First-principles data

| crystal | symmetry | method | remark | result |
|---|---|---|---|---|
| AuNaTe<sub>2</sub> | P2<sub>1</sub>/c | r2SCAN+rVV10 | - | nearest neighbours (Au–Te) 2.65 Å; nearest neighbours (Na–Te) 3.14 Å |
| Cu<sub>3</sub>Er<sub>2</sub>CsS<sub>5</sub> | Cmcm | r2SCAN | 4f levels left out | gap slope with pressure -8.9 meV/GPa; calculated gap slope with log volume 0.52 eV; calculated least direct gap slope with log volume 0.52 eV; hydrostatic bulk modulus 58.3 GPa |